formula, space group, system, functional, result
Ti2CSi, "R-3m, no. 166", (0001)-plane biaxial strain: +1.6%, LAK, D(E) averaged from about 0.2 eV below to about 0.2 eV above E_F 0.436 states/eV per atom; ⟨v_F⟩ 4.535 10⁵ m/s
Nb2CAl MAX phase, -, -, r2SCAN meta-GGA, D(E) averaged from about 0.2 eV below to about 0.2 eV above E_F 0.373 states/eV per atom